Simulation summary

Task: estimate the HSE06 result for cesium lithium oxide (CsLiO) (space group Cmce).
Answer: magnetic moment 0.00 Bohr magnetons per atom

Task: estimate the r2SCAN result for HfNi4Ga (space group F-43m).
Answer: magnetic moment 0.00 Bohr magnetons per atom

Q: What does r2SCAN+rVV10 give for gallium aluminum selenide (GaAlSe3) (space group Pnma)?
A: The magnetic moment is 0.00 Bohr magnetons per atom.

Q: What does HSEsol give for BeGaAlGeN4 (space group I-4)?
A: The magnetic moment is 0.00 Bohr magnetons per atom.